Formula, Symmetry, Case, Method, Remark, Result
a-SiO₂ surface at a coverage of 4.1 OH/nm², -, "band of the Si-O stretch of OH bonded to Si (the lower in wavenumber of 2 such; 2 modes per cell) at the reacting site after the step O-H* + Si(nPr)(OMe)3 → O-Si(OMe)3* + C3H8, 1.5 nm² surface cell", rev-vdW-DF2, "such values missed their lab check in r2SCAN+rVV10; one small patch, and a learned potential made the glass; the product may have lower forms", harmonic wavenumber (intensity-weighted mean) 917 cm-1
Si2N2O, Cmc21, "Mn on Si's site, charge 0, spin 3/2, about C1 symmetry, nucleus: O with 1 Si at 1.62 Å and 1 Mn at 1.77 Å, 1.77 Å from the atom with the most spin", PBEsol on HSE06 geometries, -, isotropic ¹⁷O hyperfine coupling a -3.21 MHz; axial ¹⁷O hyperfine coupling b (A∥ = a + 2b) -4.33 MHz; quadrupole coupling eQVzz/h of ¹⁷O -3.37 MHz; net spin on the atom (in its Voronoi cell) 0.106 electrons
monoclinic hafnium(IV) oxide, -, "pair made of hydrogen at an interstitial site and indium incorporated on the hafnium sublattice, total spin moment of 0 μB in the 0 charge state and 1 μB in the -1 charge state", DD-r2SCAN, one charge is never the lowest (negative U); the host also self-traps holes; such values missed their lab check, emission width at 0 K (hole capture at charge -1) 0.55 eV
monoclinic gallium sesquioxide, -, "pair made of an oxygen vacancy defect and nitrogen incorporated on the oxygen sublattice, O sites: CN = 3 to Ga, d_avg = 1.91 Å, and CN = 4 to Ga, d_avg = 2.01 Å, M = 0 μB (q = +1), 1 μB (q = 0), metastable at q = +1", DFT-r2SCAN, one charge is never the lowest (negative U); one vibration describes it poorly; from an extrapolated curve; such values missed their lab check, "Huang Rhys factor (charge 0, from the geometry of charge +1) 100"
"MgZnO₂:In (space group Pmc2₁) with In substituting 12.5% of Zn, [In_Zn] = 2.6×10²¹ cm⁻³", -, "chemically ordered alloy, periodic neutral impurities, r2SCAN lattice of the undoped host, spin-orbit coupling neglected", LAK on r2SCAN geometries, the same calculation in HSE06 missed its lab check; the Fermi level is uncertain, Fermi level above the valence band edge 3.973 eV; rise of the absorption edge 1.145 eV
MgZnO2 (Pmc21) with Sb on 6.25% of the Mg sites (1.3×10²¹ cm⁻³), -, "ordered alloy, periodic array of neutral dopants, at the undoped r2SCAN lattice, site symmetry m, no spin-orbit coupling", TASK on r2SCAN geometries, "not checked against measurements; another form is close in energy, and other methods may prefer it", theoretical mean energy of the second-lowest impurity band in the gap (above the valence band edge) 0.75 eV; theoretical bottom of the second-lowest impurity band in the gap (above the valence band edge) 0.68 eV; theoretical top of the second-lowest impurity band in the gap (above the valence band edge) 0.76 eV; filling of the second-lowest impurity band in the gap 100 %; share on Sb of the second-lowest impurity band in the gap 23 %; share on Sb's neighbors of the second-lowest impurity band in the gap 57 %
wurtzite AlN, P63mc, "B on Al's site next to Zr on Al's site, charge -1, spin 1, about Cs symmetry, nucleus: Zr with 5 N at 2.13 to 2.60 Å, part of the defect and with the most spin", DFT-HSE06, "hardly checked against measurements for such a metal; sensitive to the k-mesh; the orbital term is left out, and may be large; the isotropic part lacks core polarization", axial ⁹¹Zr hyperfine coupling b (A∥ = a + 2b) 6.26 MHz
the reaction CHCCH* → CHC* + CH* on Rh(100), -, -, harmonic transition-state theory on rev-vdW-DF2, this method missed its lab check on barriers, "log10 of the forward rate constant in s⁻¹ (200 °C) 4.3; log10 of the forward rate constant in s⁻¹ (300 °C) 5.8; log10 of the forward rate constant in s⁻¹ (400 °C) 6.9; log10 of the backward rate constant in s⁻¹ (300 °C, per site at unit coverages) -1.3"
alpha-aluminum(III) oxide, -, "pair made of fluorine incorporated on the oxygen sublattice and chlorine incorporated on the oxygen sublattice, charge -1, spin 1/2, about C1 symmetry, nucleus: O with 4 Al at 1.79 to 2.02 Å, 2.67 Å from the atom with the most spin", PBEsol on HSE06 geometries, this charge is never the stable one, isotropic ¹⁷O hyperfine coupling a -90.0 MHz; axial ¹⁷O hyperfine coupling b (A∥ = a + 2b) -10.2 MHz; quadrupole coupling eQVzz/h of ¹⁷O 2.30 MHz; net spin on the atom (in its Voronoi cell) 0.079 electrons
4H-carborundum, -, "pair made of vanadium incorporated on the silicon sublattice and magnesium incorporated on the silicon sublattice, 4H polytype, charge -1, Cs symmetry, local vibrational mode: the 5th highest of 5, mostly of atoms other than the defect's Mg, in a phonon gap", DFT-r2SCAN, "its lab check passed, but had no case like this; the structure may be metastable in r2SCAN", isotope shift of the harmonic wavenumber (²⁶Mg in place of ²⁴Mg at the defect's Mg) -0.8 cm-1
additional S atom in a-Ta₃₆Si₁₄N₅₀, -, "one simulation cell, top saddle of the lowest-energy percolating diffusion path, with Si at 2.03 Å and Ta at 2.34, 2.61, 2.63 Å, ZPE neglected", DFT-r2SCAN, "not checked against measurements; a cell of the glass isn't fully settled; the settled glass's own saddles weren't calculated, which makes the barrier unsure; for H in metallic glasses such barriers are mostly above the measured ones; a learned potential made the glass", "activation energy of permeation (per atom, from triplet S2 gas) 2.45 eV"
a free-standing (100) film of 6 cation layers cut from polar orthorhombic (Pca21) Hf0.5Zr0.5O2, -, "polar axis c, Hf and Zr in alternate planes, 1×2 cell, bare, doped with 2 Dy for Hf and 1 O vacancy per 51 Å² cell, dopants in the second cation layer at the face with the lower vacuum level before doping", PBEsol on r2SCAN+rVV10 geometries, not checked against measurements; the doped film is only metastable, solution energy (taking up bixbyite Dy2O3 and giving off monoclinic HfO2) 0.435 eV per Dy; change on doping in the vacuum-level step (face with the higher vacuum level before doping minus face with the lower vacuum level before doping) 0.34 eV
cubic yttrium sesquioxide, Ia3̄, "zinc incorporated on the yttrium sublattice, defect charge +2, S = 3/2, Y position (6 × O, d_avg = 2.28 Å), ~C3 point symmetry", DD-PBE0 on HSE06 geometries, "a lower, rearranged state exists; the ground state is unsure", net spin on all the O atoms 3.06 electrons; net spin on all the Y atoms -0.06 electrons; net spin on all the Zn atoms -0.01 electrons
rutile titanium(IV) oxide, -, "mercury incorporated on the titanium sublattice, total magnetic moment 0 μB for q = 0 and 1 μB for q = -1, metastable configuration at q = -1", DFT-r2SCAN, "one charge is never the lowest (negative U); one charge would lose its carrier to a band; depends on the cell's size; such barriers missed their lab check, and real ones can be far lower", classical capture barrier from the configuration-coordinate curves (electron capture at charge 0) 0.12 eV; Marcus capture barrier (electron capture at charge 0) 0.12 eV
bilayer of GaSe-type Ga2SSe (S-Ga-Ga-Se from the bottom) on ZrS2 in AbC BaaB stacking, -, "site order bottom to top, uppercase = anion, coherently strained layers", optB86b-vdW, not checked against measurements, electrostatic potential step (vacuum above minus below) 233.3 mV; interlayer shear mode of rigid layers 14.2 cm-1; interlayer breathing mode of rigid layers 32.5 cm-1
the reaction Si3H8* → SiH3SiHSiH3* + H* on Si-terminated MnP-type RhSi(011) (axes b < a < c) precovered with 4.4 PF3 per nm², -, 1.58 nm² cell, rev-vdW-DF2, this method missed its lab check on clean surfaces' barriers; it may split as it lands, activation barrier from the adsorbed reactant 0.52 eV